DFT results

In the lab, B2O3 (amorphous) shows a refractive index of 1.463 (at 589 nm). In the lab, B2O3 (hexagonal, P3121) shows a size of the birefringence of 0.033. With HSE06, on the structure from r²SCAN+rVV10, of the electrons alone, at long wavelengths, we obtain for B2O3 (space group C2, No. 5) a refractive index n (HSE06) of 1.478 and an optical birefringence from the HSE06 hybrid functional of 0.087.
Experiment gives AlF3 (R-3c) a refractive index of 1.376. With HSE06, on the structure from r²SCAN+rVV10, of the electrons alone, at long wavelengths, we obtain for AlF3 (space group P6/mmm, No. 191) a refractive index n (HSE06) of 1.328 and an optical birefringence from the HSE06 hybrid functional of 0.006.
With HSE06, on the structure from r²SCAN, of the electrons alone, at long wavelengths, we obtain for KNa2B3O6 (space group Cc, No. 9) a refractive index n (HSE06) of 1.516 and an optical birefringence from the HSE06 hybrid functional of 0.104.
Calculations on ScTaS4 (space group P2, No. 3) with HSE06, on the structure from r²SCAN+rVV10, of the electrons alone, at long wavelengths yield a refractive index n (HSE06) of 2.790 and an optical birefringence from the HSE06 hybrid functional of 0.685.
With HSE06, on the structure from r²SCAN, of the electrons alone, at long wavelengths, we obtain for RbBr3 (space group R-3m, No. 166) a refractive index n (HSE06) of 1.883 and an optical birefringence from the HSE06 hybrid functional of 0.756.
With HSE06, on the structure from r²SCAN, of the electrons alone, at long wavelengths, we obtain for RbGaO2 (space group I-42d, No. 122) a refractive index n (HSE06) of 1.711 and an optical birefringence from the HSE06 hybrid functional of 0.025.
With HSE06, on the structure from r²SCAN, of the electrons alone, at long wavelengths, we obtain for cubic perovskite RbHgF3 (space group Pm-3m) a refractive index n (HSE06) of 1.586 and an optical birefringence from the HSE06 hybrid functional of 0.000.